Task: estimate the PBEsol result for UCuP2 in P4/nmm.
Answer: volume 15.9 Å³ per atom

Task: estimate the r2SCAN result for C15 ScAl2 in Fd-3m.
Answer: bulk modulus 95 GPa

Q: What does HISS give for Pb₃SnO in #221?
A: The bulk modulus is 62 GPa.

Q: What does r2SCAN give for ordered Ta₀.₅Nb₀.₅RuCoAl in #115 (SL with (m, n) = (2, 2))?
A: The net moment is 0.25 μB per atom.

Q: What does PBEsol give for U₂SOTe₂ in #115 (SL with (m, n) = (1, 1))?
A: The density is 10.09 g/cm³, the mean distance to the nearest neighbour is 2.753 Å, the lattice constant a is 4.132 Å, the lattice constant c is 7.513 Å, the mean distance from O to its 4 nearest neighbours is 2.511 Å and the mean distance from S to its 4 nearest neighbours is 2.511 Å.

Q: What does r2SCAN give for YbPdPtPb in #123 (SL with (m, n) = (1, 1)) (remark: doubtful: two programs disagree under PBEsol)?
A: The density is 14.45 g/cm³, the mean distance to the nearest neighbour is 2.874 Å, the lattice constant c is 8.395 Å, the mean distance from Pd to its 12 nearest neighbours is 2.900 Å and the mean distance from Pb to its 12 nearest neighbours is 3.162 Å.

Q: What does HSE06 give for ordered Zn₀.₅Cd₀.₅CN₂ in #164 (SL with (m, n) = (3, 3))?
A: The onset of strong absorption (10 per μm) is 5.205 eV, the reflectance at 589 nm is 12.49 %, the refractive index at 589 nm is 2.093, the extinction coefficient at 589 nm is 0.000, the refractive index at 193 nm is 2.087 and the extinction coefficient at 193 nm is 1.410.

Task: estimate the MS2 result for ordered Mg₀.₅Cd₀.₅Te in #164 (SL with (m, n) = (1, 1)).
Answer: calculated band gap 0.18 eV